Calculations on the acetylacetonate dissociation acac* → CH<sub>3</sub>C(O)CHC(CH<sub>2</sub>)O* + H* on Al-terminated NiAl(100) (acac: acetylacetonate) with rev-vdW-DF2 (remark: this method missed its lab check) yield a reaction barrier measured from the adsorbed reactant of 0.74 eV.

Calculations on CoH(PF<sub>3</sub>)<sub>4</sub>(ad) → Co(PF<sub>3</sub>)<sub>4</sub>(ad) + H(ad) on Co/Si-terminated CoSi(100) precovered with 6.4 × 10¹⁴ Cl atoms/cm² (cell cross-section 1.56 nm^2) with optB88-vdW//rev-vdW-DF2 (remark: the same calculation in rev-vdW-DF2 missed its lab check on clean surfaces' barriers) yield a reaction barrier measured from the adsorbed reactant of 1.06 eV and an E<sub>TS</sub> − E(gas-phase reactant) of 0.32 eV.